crystal & symmetry & functional & ⟨q_Bader⟩(Li) [e] & ⟨q_Bader⟩(Pu) [e] & ⟨q_Bader⟩(Zr) [e] & ⟨q_Bader⟩(S) [e] \\
\hline
Li3Pu2ZrS6 & C2/m & r2SCAN meta-GGA & 0.91 & 1.71 & 2.08 & -1.37 \\